First-principles data

DD-PBE0 on HSE06 geometries predicts that Cu on Ga's site in zinc-blende GaP (space group F-43m) (charge -1, spin 1/2, about C1 symmetry, nucleus: P with 1 Cu at 2.29 Å and 3 Ga at 2.32 to 2.35 Å, 2.29 Å from the atom with the most spin) (remark: the isotropic part lacks core polarization) has an isotropic ³¹P hyperfine coupling a of 35.2 MHz and an axial ³¹P hyperfine coupling b (A∥ = a + 2b) of 20.4 MHz.